First-principles data

We ran PBEsol on HSE06 geometries on substitutional beryllium on the aluminum site next to substitutional hafnium on the aluminum site in AlN (charge -1, spin 1/2, about C1 symmetry, nucleus: Al with 4 N at 1.87 to 1.90 Å, 5.36 Å from the atom with the most spin) (remark: the isotropic part lacks core polarization) and found that its a_iso(²⁷Al) is 24.8 MHz and its axial part b of the aluminum-27 hyperfine interaction (A∥ = A_iso + 2b) is 0.74 MHz.